Computed values

MoAs in P-6m2, -2% uniaxial strain along [0001] by GGA-PBEsol -> ρλ perpendicular to the c-axis 13.37 10⁻¹⁶ Ω m², ρ × λ parallel to the c axis 9.934 10⁻¹⁶ Ω m², E(ε) − E(0) 6.076 meV/atom, uniaxial stress (tension positive) -6.274 GPa
tetragonal TiNi<sub>2</sub>Ga in P4/mmm by r²SCAN -> ρλ perpendicular to the c-axis 11.00 10⁻¹⁶ Ω m², ρ × λ parallel to the c axis 10.09 10⁻¹⁶ Ω m²
tetragonal MgScCu<sub>2</sub> in P4/mmm by r²SCAN -> ρλ perpendicular to the c-axis 10.14 10⁻¹⁶ Ω m², ρ × λ parallel to the c axis 7.667 10⁻¹⁶ Ω m²
tetragonal BaCaNi<sub>2</sub>Si<sub>2</sub> in P4mm by GGA-PBEsol -> ρλ perpendicular to the c-axis 12.04 10⁻¹⁶ Ω m², ρ × λ parallel to the c axis 26.39 10⁻¹⁶ Ω m², Poisson's ratio (Hill) 0.196, longitudinal sound velocity v<sub>l</sub> (polycrystalline) 3.579 km s⁻¹, transverse elastic wave velocity in the polycrystal 2.202 km s⁻¹, Debye temperature from elastic wave velocities 258.2 K